Within r2SCAN, Pd on the Au site (PdAu) (site 3 of 3) in Au$_4$CuGa$_3$La$_2$ (P-4m2, no. 115) (5% Pd doping) is found to have a length of lattice vector a of 4.500 Å, a lattice constant c of 10.14 Å, a mean dopant–neighbour distance over the 5 closest atoms of 2.501 Å and a ΔV$_{atom}$/V$_{atom}$ of -0.113 %.
As$_3$In$_4$N (Amm2, no. 38) was studied in HSE06, where its density of states within about 0.4 eV of the Fermi energy equals 0.107 states/eV per atom.